Calculated properties

HSE06 on r²SCAN geometries run on InGaZnO4 (amorphous, quench rate = 3 K/ps), O atom (bonded to 1 Ga and 3 Zn; 3.62 Å from the defect) at an O vacancy (charge 0; the missing O was bonded to 3 In and 1 Zn; nearest metals Zn at 1.7 Å, In at 1.8 Å, In at 2.6 Å, In at 3.1 Å and In at 3.3 Å) (remark: such values missed their lab check; a learned potential made the glass; the sign means little, as η is near 1) finished: C_Q(¹⁷O) = 2.88 MHz
LAK on r²SCAN geometries run on In-Ga-Zn oxide (amorphous, 3:1:2 metal atomic ratio), O atom (bonded to 4 In; 2.69 Å from the defect) at interstitial H (charge -1; as a hydroxyl; nearest metals Zn at 2.4 Å, Zn at 2.4 Å, In at 2.6 Å, In at 2.7 Å and In at 2.9 Å) (remark: such values missed their lab check; a learned potential made the glass; the structure isn't a minimum in HSE06; it may ionize in a larger cell; metals trap two of the electrons, and in HSE06 such forms are almost never as stable as charge +1; includes a lasting rearrangement of the glass) finished: C_Q(¹⁷O) = 2.70 MHz